First-principles data

## aqueous-phase water attack that breaks the Si-N bond of the Si oxynitride model cluster Si(NHSiH3)(OSiH3)(OH)-NHSiH3, 3 additional explicit water molecules, pure water, associative mechanism
PBE0-D3(BJ)/SMD//B3LYP-D4 results
remark: this method missed its lab check; the change with temperature is unreliable; ωB97M-V's Si-N barriers are far below those from measured etch rates
log10 of the Eyring rate per bond in s⁻¹ (80 °C, in pure water): -0.6
log10 of the Eyring rate per bond in s⁻¹ (160 °C, in pure water): -0.1

## gaseous GaHI⁻, singlet, anion of: hydridoiodogallium
ωB97X-D3(BJ) results
Hirshfeld charge on the Ga atom: -0.21 e
Hirshfeld charge on the H atom: -0.26 e
Hirshfeld charge on the I atom: -0.53 e

## aqueous oxidation of the Si-Si bond of SiF-Si under the dimer of a nine-atom cage cut from Si(100) and capped with H (a cluster model of silicon) by H2O2, 3 additional explicit water molecules, 1 M etchant, stepwise oxidation
LC-ωPBE-D3(BJ)/SMD//B3LYP-D4 results
remark: this method missed its lab check
Gibbs energy of the reactant complex relative to the separated reactants (25 °C): 31.0 kJ/mol
Gibbs energy of the first transition state relative to the separated reactants (Si-O forms and H transfer, 25 °C): 80.4 kJ/mol
Gibbs energy of the intermediate relative to the separated reactants (adduct, 25 °C): 75.0 kJ/mol
Gibbs energy of the second transition state relative to the separated reactants (Si-O forms, Si-Si breaks, O-O breaks and 2 H transfers, 25 °C): 103.1 kJ/mol
Gibbs energy of the product complex relative to the separated reactants (25 °C): -476.8 kJ/mol

## amorphous indium-zinc oxide (5:1 In:Zn), O atom (bonded to 2 In and 1 Zn; 2.75 Å from the defect) at an O vacancy (charge 0; the missing O was bonded to 1 In and 2 Zn; nearest metals In at 1.7 Å, Zn at 1.7 Å, Zn at 2.6 Å, In at 3.5 Å and In at 3.6 Å)
r2SCAN results
remark: such values missed their lab check; a learned potential made the glass
quadrupole coupling C_Q of ¹⁷O: 5.04 MHz
field-gradient asymmetry η: 0.58

## tetragonal P42/nmc ZrO2 co-doped with Ga on 3.12% of cation sites and F on 1.56% of anion sites, relaxed lattice parameters and positions (zero stress), one Zr31GaO63F SQS, no configurational averaging
HSE06 results
remark: not checked against measurements
shortest edge of the pseudocubic cell: 5.074 Å
middle edge of the pseudocubic cell: 5.074 Å
longest edge of the pseudocubic cell: 5.217 Å

## P42/nmc tetragonal Hf0.5Zr0.5O2, Sc on 12.5% of cation sites, compensating O vacancies on 3.12% of O sites, -2% biaxial strain relative to the polar phase's (001) plane, lowest-energy orientation for this phase, one Hf14Zr14Sc4O62 SQS cell
PBEsol results
remark: not checked against measurements
mean optical permittivity: 5.31

## gas-phase dissociative electron attachment e⁻ + AlMe2(nPr) → AlMe2⁻ + nPr
B2GP-PLYP-D3(BJ)//ωB97X-D3(BJ) results
remark: not checked against measurements
thermochemical threshold energy at 0 K: 2.44 eV

## gas-phase reaction HfI4 + Si(OOH)(OSiH3)3 → Hf(OOSi(OSiH3)3)I3 + HI, second reactant: a molecular model of a hydroperoxide; surface modeled: silica
ωB97X-D3(BJ) results
remark: another of the model's groups binds in the highest saddle, which may lie too low
activation entropy at 298 K and 1 bar (from separated reactants, singlet path): -206.0 J/(mol K)
zero-point contribution to the activation enthalpy (from separated reactants, singlet path): -12.7 kJ/mol

## gas-phase reaction GaCl2(NEt2) → GaCl2 + NEt2
r2SCAN-D4//PBE0-D3(BJ) results
remark: not checked against measurements
bond dissociation enthalpy at 298 K: 279.3 kJ/mol

## outward diffusion of H at the stepped Mo(321) surface, 1.8 H atoms/nm², from its most stable site 2.15 to 4.3 Å deep to that up to 2.15 Å deep
RPBE on rescaled rev-vdW-DF2 geometries results
overall barrier (without zero-point energy): 0.24 eV

## the gas-phase silylation Ni(CH2CHCH2)2 + SiH4 → Ni(CH2CHCH2)(SiH3) + CH3CHCH2
CCSD(T)//ωB97X-D3(BJ) results
remark: not checked against measurements; a large T1 diagnostic
reaction enthalpy at 298 K: 121.9 kJ/mol

## nickel monoaluminide (NiAl) (Pm-3m, no. 221), unsupported nanowire of diameter 0.91 nm with its axis along [100], made, wire stoichiometry Al8Ni8, 16 atoms in the 1D unit cell
RPBE on rescaled r2SCAN geometries results
remark: this method missed its lab check on elements' work functions
work function: 4.35 eV